DFT results

rev-vdW-DF2 run on Ag5Cu2Al5 [P3m1, No. 156], +3% shear strain between [1-100] and [11-20] finished: avg. NN distance r_NN = 2.721 angstrom, smallest first-neighbour distance of copper = 2.535 angstrom, longest center-to-vertex distance in the Cu coordination polyhedron = 2.898 angstrom
PBE run on CoNiCu2 [Pmm2] finished: magnetic moment per atom = 0.51 μB/atom
PBE run on AlSi2TaO8 [I-4m2], on the lattice of ScSi2TaO8 finished: calculated minimum direct energy gap = 4.153 eV
LAK run on LiCuInS3 [Imm2, No. 44] finished: DOS within ~0.2 eV of E_F = 0.375 states/eV per atom
PBE run on Ni8In3Bi [P-6m2, No. 187] finished: E_f = 0.03 eV/atom
PET-OMat-S+D3(BJ) (machine-learned potential) run on tetragonal BiOCl [P4/nmm], at 6 GPa (remark: without LO-TO splitting) finished: ω_max(Γ) = 500 cm-1
PBEsol run on ReMoO6 [Pmm2], -4.5% uniaxial strain along [010] finished: unit-cell edge length a = 3.775 angstrom, b = 7.207 angstrom, c = 3.884 angstrom, mass density = 5.941 g/cm3, avg. NN distance r_NN = 1.812 angstrom, smallest first-neighbour distance of molybdenum = 1.733 angstrom
PBEsol run on Sr3ZnO4 [Pm-3m, No. 221] finished: longitudinal wave speed c_L in a polycrystal = 5.870 km/s, polycrystalline transverse sound velocity = 3.381 km/s, Debye temperature derived from elastic moduli = 448.9 K
PBEsol run on Ta3Nb2P5 [Cm, No. 8] finished: E_f = -1.05 eV/atom
PBEsol run on TaNbO5 [P2/m, No. 10], -1.5% biaxial strain in the (100) plane, other dimensions held (remark: doubtful) finished: hole eff. mass (directional harmonic avg.) = 4.707 m₀
MACE-MPA-0 (machine-learned potential) run on MnFePtNi [Pmmm] finished: arithmetic mean of the Voigt and Reuss shear moduli = 89.63 GPa, Hill Young's modulus E_H = 231.1 GPa, Poisson's ratio (Hill) = 0.289, longitudinal wave speed c_L in a polycrystal = 5.119 km/s, polycrystalline transverse sound velocity = 2.787 km/s, Debye temperature derived from elastic moduli = 392.5 K
PBE run on Ga3TeS2, ultrathin sheet finished: calculated minimum direct energy gap = 1.671 eV